DFT results

Compound & System & Functional & Remark & Segregation energy from its most stable site in bulk Rh (negative if bound) [eV] \\
\hline
Au grain-boundary diffusion in fcc Rh along the Σ5 (310)[001] symmetric tilt boundary & - & DFT-r2SCAN & this method missed its lab check & -0.64 \\
Mo diffusion along the coincidence interface of Rh(111) with N-terminated TiN(111) & matched at 16:13 surface cells, rotated by 13.9°, TiN strained by -0.4% and -0.4% & DFT-r2SCAN & this method missed its lab check; an idealized interface & -0.47 \\